Calculated properties

C on Ga's site with added H near the interface of SiO2 on the polar faces of GaN, depth 3.7 Å in the GaN, Ga-polar (0001) face against SiO2, interface 1 by DFT-HSE06 (remark: one site in one model; not checked against measurements) -> Eb (positive = bound) vs. H_i at 4.8 Å depth in GaN, EF = E_CBM of GaN 3.20 eV